Q: What does DFT (LDA) give for Mg3Zn5O8 [Pm] (Pm order with 54% unlike pairs)?
A: The ΔE relative to the Pm ordered structure (46% unlike pairs) is -1.251 meV atom⁻¹.